At the HSE06 (partly with r2SCAN force constants) + T-matrix and Boltzmann transport level, Te substituting for C in β-silicon carbide (charge +1, 1 unpaired electron, no free-carrier scattering, 1e20 defects/cm³) (remark: the same calculation in r2SCAN missed its lab check on dopants that give free carriers; leaves out scattering by the defect's spin or reorientation) shows a mean phonon-defect scattering rate from the mass change alone (2 THz) of 1.5 ns⁻¹, a mean phonon-defect scattering rate from the mass change alone (3 THz) of 13 ns⁻¹, a mean phonon-defect scattering rate from the mass change alone (4 THz) of 110 ns⁻¹, a mean phonon-defect scattering rate from the mass change alone (6 THz) of 260 ns⁻¹, a mean phonon-defect scattering rate from the mass change alone (8 THz) of 80 ns⁻¹ and a mean phonon-defect scattering rate from the mass change alone (12 THz) of 73 ns⁻¹.

At the scalar-relativistic CCSD(T) level, a pair of neutral Tc and Ta atoms in vacuum (lowest electronic state found, relative to the separate atoms) (remark: not checked against measurements; lacks spin-orbit coupling, which matters here) shows an interaction energy (1.2 Å apart) of 71.58 eV, an interaction energy (1.6 Å apart) of 1.625 eV and an interaction energy (1.8 Å apart) of -4.213 eV.